Calculated properties

Calculations on Ga3NSe3 (P-62m) (at 3 GPa) with HSE06@PBE yield a calculated smallest valence-to-conduction band gap at the same k-point of 1.295 eV. With SCC-DFTB (tight binding), we obtain for R8 Si (R-3) (-1% uniaxial strain along [0001]) a calculated smallest valence-to-conduction band gap at the same k-point of 0.892 eV. In experiments on unstrained Si (Fd-3m), the smallest direct gap is 3.48 eV.